First-principles data

With DFT-PBEsol, we obtain for Al_4 on clean Ti-terminated TiN(111) (lowest-energy non-flat-lying structure) (remark: the program warned about an electronic state; the slab's magnetism may be an artefact) a d_min(Al-Al) in the cluster of 2.55 Å, a closest contact with a surface Ti atom of 2.64 Å, a q_B(cluster) of -1.20 e, a cluster-projected net spin moment, Hirshfeld scheme of 0.0 Bohr magnetons and an E_adh, frozen free-cluster reference (positive = bound) of 9.19 eV.